Simulation summary

With r²SCAN, we obtain for YAu3Si2 in P6/mmm a volume of 18.7 Å³ per atom.